CdHg2ZnTe2S2 (Amm2); HSE; calculated band gap: 0.60 eV
Cu₂GeS₃ (No. 44); HSE (remark: doubtful: it includes the strain energy of another functional's geometry); energy relative to the Cmc21 structure: 0.890 meV/atom
BaBi₂O₆ (No. 162); GGA-PBEsol; volume: 17.3 Å³/atom
CdZnTe₂ (No. 26), under +3% shear between [100] and [001]; GGA-PBEsol; lowest optical phonon at the zone centre (negative if imaginary): 29.55 cm⁻¹
Ge5C (Imm2); revTPSS (remark: doubtful: it includes the strain energy of another functional's geometry); energy of formation: 0.29 eV/atom
CaMgSe₂ (No. 12); r²SCAN+D3(BJ) (remark: doubtful: it includes the strain energy of another functional's geometry); energy of formation: -1.78 eV/atom
Sr₂P₂O₂S₃ (No. 12); HSE; calculated smallest direct gap: 1.848 eV
Ni₃PtAl₄ (No. 47); HSE12s; density of states within about 0.2 eV of the Fermi level: 0.228 states/eV per atom
Ta₃Ru (No. 225); LAK; volume: 17.4 Å³/atom
ZnIn₂TiO₆ (No. 146), ε = -4.5% along [0001], all other strain components zero; r²SCAN (remark: without LO-TO splitting); top optical phonon: 701 cm-1
Mo₂PtNi (No. 47); GGA-PBEsol; density of states within about 0.2 eV of the Fermi level: 0.805 states/eV per atom; mean Fermi velocity: 3.664 10⁵ m/s; shear modulus (Hill average): 116.5 GPa; Young's modulus (Hill average): 307.1 GPa; Poisson's ratio (Hill average): 0.318; longitudinal speed of sound in a polycrystal: 5.728 km/s
CaZrPbO₅ (No. 2), -1.2% uniaxial strain parallel to [100]; GGA-PBEsol; volume: 14.0 Å³/atom
CsRbLi₂BrCl₃ (No. 8); M11; calculated smallest direct gap: 10.25 eV
Ra₂LaMoO₆ (No. 225), under biaxial strain of -1.5% in the (001) plane; r²SCAN; density of states within about 0.2 eV of the Fermi level: 0.403 states/eV per atom; energy relative to the unstrained cell: 6.891 meV/atom; mean in-plane stress, positive in tension: -4.642 GPa
Fe₂Se₃ (No. 167); PET-OMat-S (machine-learned potential); energy of formation: -0.24 eV/atom
Mg₂Sc₂Pt₄B (No. 139); HSE; volume: 16.2 Å³/atom